First-principles data

Compound; Space group; Method; HSE06 mean effective mass of the heavier carrier divided by that of the lighter carrier
Ti3PbO7; No. 11; HSE06; 1.76